Computed values

Ba₂Os₃O₈ (C2/m); DFT-HSE06; calculated energy gap 0.0 eV
LaLuP2 (P4/mmm); SCAN; calculated energy gap 0.0 eV
Ge₆SSe₂Te₃ (C2/m); DFT-PBEsol; ΔH_f -0.2 eV atom⁻¹
Tl₂InBi₃ (P4/mmm); r²SCAN+D4; average volume per atom 31 Å³ per atom
Ag₄Sn₃Se₈ (R-3m), -0.8% biaxial strain in the (11-20) plane; DFT-r2SCAN; lattice parameter a 7.923 Å; c 20.35 Å; theoretical density 6.340 g/cc; avg. NN distance r_NN 2.666 Å; shortest bond length from Sn to its first coordination sphere 2.721 Å; distance from tin to the furthest atom in its first coordination sphere 2.765 Å
TaW₃Se₆Te₂ (P-6m2); DFT-r2SCAN (remark: doubtful: it includes the strain energy of another functional's geometry); ΔH_f -0.5 eV atom⁻¹
CaTlInPbCl6 (R3); DFT-PBEsol; average volume per atom 31 Å³ per atom
C₁₄H₁₄B₂N₂O₁₂Pt (P-1), at 1.5 GPa; DSH; calculated direct gap E_g,dir 5.011 eV
NaLaIn2I6 (R3); DFT-HSE06 (remark: doubtful: two programs disagree under PBEsol); average electron effective mass 1.62 m_0
Ba2AlO4 (I4/mmm); PET-OMAD-S (machine-learned potential); single-crystal elastic constant C44 41.35 GPa; ν (Hill average) 0.301; aggregate compressional wave velocity V_P 5.216 km s⁻¹; transverse elastic wave velocity in the polycrystal 2.784 km s⁻¹; θ_D^el 380.2 K
NbMoSi₃C₅ (R3m); DFT-PBEsol; DOS within ~0.2 eV of E_F 0.411 states/eV per atom
In₂Sn₇ (P-31m), +0.5% biaxial strain in the (0001) plane; DFT-PBEsol; calculated energy gap 0.0 eV